BTe [No. 166]
functional: r2SCAN + SOC
undoped Seebeck coefficient (a, 900 K): -322 μV/K
undoped Seebeck coefficient (c, 900 K): 541 μV/K

Bi$_2$Ni$_4$Hf$_3$Sb$_2$ [No. 121]
functional: r2SCAN
rms displacement along one axis at 298 K (Hf): 0.064 Å
rms displacement along one axis at 298 K (Ni): 0.071 Å
rms displacement along one axis at 298 K (Bi): 0.073 Å
rms displacement along one axis at 298 K (Sb): 0.067 Å

Cd$_3$SeS$_2$ [No. 43]
functional: r2SCAN and r2SCAN+rVV10
largest Pockels coefficient: 3.87 pm/V
largest n3r: 54.4 pm/V
largest n3r over the permittivity along the field: 5.87 pm/V

Hg$_2$MgTe$_3$ [No. 9]
functional: r2SCAN+rVV10 and r2SCAN
remark: signs depend on the cell's orientation
piezoelectric stress coefficient (e31): 0.05 C/m²
piezoelectric stress coefficient (e32): 0.04 C/m²
piezoelectric stress coefficient (e33): -0.12 C/m²
piezoelectric stress coefficient (e35): 0.01 C/m²

TcK$_2$I$_6$ [No. 14]
functional: HSE06
electronic permittivity: 4.74
refractive index: 2.18
birefringence: 0.005
reflectance below the gap: 0.137
electronic polarisability: 45.5 Å³ per formula unit

Pb$_2$BaBrF$_5$ [No. 129]
functional: r2SCAN
formation energy: -2.90 eV/atom

orthorhombic BaSi2 [Pnma]
functional: r2SCAN
highest phonon frequency: 507 cm-1
mean phonon frequency: 191 cm-1
Debye temperature of the mean phonon frequency: 367 K
widest phonon gap: 122 cm-1
zero point energy: 35.6 meV/atom
isochoric specific heat at 298 K: 0.351 J/(g K)
experiment: Debye temperature 260 K

TaY$_2$LaO$_7$ [No. 63], conduction electrons
functional: r2SCAN + SOC
Seebeck coefficient at 600 K (doping 1e+18 per cm³): -704 μV/K
Seebeck coefficient at 600 K (doping 1e+19 per cm³): -506 μV/K
Seebeck coefficient at 600 K (doping 1e+20 per cm³): -310 μV/K
Seebeck coefficient at 600 K (doping 1e+21 per cm³): -121 μV/K

SrLaAgS3 [P21/m], at 300 K
functional: r2SCAN+rVV10
lattice thermal conductivity (a): 1.1 W/(m K)
lattice thermal conductivity (b): 1.4 W/(m K)
lattice thermal conductivity (c): 1.1 W/(m K)

MoIn$_3$O$_7$ [No. 4]
functional: r2SCAN+U and HSE06
highest polar longitudinal frequency: 907 cm-1

KCrS2 [R-3m]
functional: r2SCAN and HSE06
electronic permittivity: 5.87
ionic permittivity: 3.37
refractive index: 2.42
birefringence: 0.518
reflectance below the gap: 0.173
electronic polarisability: 12.1 Å³ per formula unit

MoBaF$_7$ [No. 11]
functional: r2SCAN+U
energy above hull: 0.0 meV/atom
density: 4.71 g/cm³